{"compound": "orthorhombic Fe₆CoPd", "space_group": "Amm2", "method": "PET-OMat-S (machine-learned potential)", "min. optical phonon freq. at Γ (imag. as negative) [1/cm]": 119.2}
{"compound": "PbTaO3", "space_group": "Pm-3m", "method": "SCAN", "min. optical phonon freq. at Γ (imag. as negative) [1/cm]": 53.42}
{"compound": "orthorhombic SnSiO₄", "space_group": "C222₁", "system": "+2.4% uniaxial strain along [100]", "method": "PBE", "min. optical phonon freq. at Γ (imag. as negative) [1/cm]": 46.11, "orientationally averaged electronic relative permittivity ε_r,∞": 2.693, "long-wavelength index of refraction (isotropic average)": 1.641}
{"compound": "orthorhombic InAl₅As₆", "space_group": "Pmm2", "method": "r²SCAN", "min. optical phonon freq. at Γ (imag. as negative) [1/cm]": 55.20, "orientationally averaged electronic relative permittivity ε_r,∞": 8.717, "long-wavelength index of refraction (isotropic average)": 2.952}
{"compound": "cubic LaB₆", "space_group": "Pm3̄m", "method": "PBEsol", "min. optical phonon freq. at Γ (imag. as negative) [1/cm]": 185.5}
{"compound": "hexagonal Al₂CO", "space_group": "P6̄m2", "system": "at 3 GPa", "method": "r²SCAN", "min. optical phonon freq. at Γ (imag. as negative) [1/cm]": 330.8}
{"compound": "trigonal Al₃As₂Sb", "space_group": "P3m1", "method": "PET-MAD-S 1.6 (machine-learned potential)", "min. optical phonon freq. at Γ (imag. as negative) [1/cm]": 55.39}
{"compound": "half-Heusler TiPtGe", "space_group": "F4̄3m", "system": "+1.6% biaxial strain in the (001) plane", "method": "PBEsol", "min. optical phonon freq. at Γ (imag. as negative) [1/cm]": 191.1}
{"compound": "tetragonal Cr₂HfCN₂", "space_group": "I4/mmm", "method": "MACE-MPA-0 (machine-learned potential)", "remark": "not the ground state", "min. optical phonon freq. at Γ (imag. as negative) [1/cm]": -81.16}
{"compound": "cubic Au₃Cu", "space_group": "Pm3̄m", "method": "PET-OMat-S (machine-learned potential)", "min. optical phonon freq. at Γ (imag. as negative) [1/cm]": 75.31}
{"compound": "monoclinic SnGe₃Te₄", "space_group": "C2/m", "method": "LDA", "min. optical phonon freq. at Γ (imag. as negative) [1/cm]": -77.60}
{"compound": "NbP", "space_group": "I41md", "method": "PBEsol", "min. optical phonon freq. at Γ (imag. as negative) [1/cm]": 187.7}
{"compound": "full-Heusler MnCo₂Ge", "method": "AM05", "min. optical phonon freq. at Γ (imag. as negative) [1/cm]": 226.5}
{"compound": "ScBCO", "system": "free-standing 2D crystal", "method": "LDA", "min. optical phonon freq. at Γ (imag. as negative) [1/cm]": -130.8}
{"compound": "orthorhombic KScZr₂O₆", "space_group": "Pmm2", "method": "SevenNet-0 (machine-learned potential)", "min. optical phonon freq. at Γ (imag. as negative) [1/cm]": 69.72}
{"compound": "CaCu5-type ThNi₅", "method": "PET-OMat-S (machine-learned potential)", "min. optical phonon freq. at Γ (imag. as negative) [1/cm]": 65.45}